DFT results

HSE06 gives Cu_Ag in Ag3NaS2 [No. 227] (1/12 substitution) a substitution energy E_sub of -0.3 eV.
r2SCAN gives In_Mg in Cu2Mg2Sr3As4 [No. 164] (1/8 substitution) a substitution energy E_sub of 1.8 eV.
r2SCAN+rVV10 gives Al substituting for Zn in PbZn3S4 [P-43m] (1 in 12) a substitution energy E_sub of 0.6 eV.
HSE06 gives Br_O (3-fold site) in SnSiO4 [No. 65] (1/16 substitution) a substitution energy E_sub of 6.4 eV.
PBEsol predicts that P_S in VAg3SSe3 [No. 160] (1/4 substitution) (remark: doubtful) has a substitution energy E_sub of 1.3 eV.
r2SCAN gives Mn substituting for Sn in Ca6Sn2O [Fm-3m] (1 in 8) (remark: doubtful) a substitution energy E_sub of 3.7 eV.
SevenNet-0 (machine-learned potential) gives P_O (site 7 of 8) in Ru3Ca2O8 [No. 1] (1/16 substitution) a substitution energy E_sub of 3.2 eV.
rVV10 gives I_Se in Zr3S5Se [No. 1] (1/4 substitution) (remark: doubtful) a substitution energy E_sub of -0.1 eV.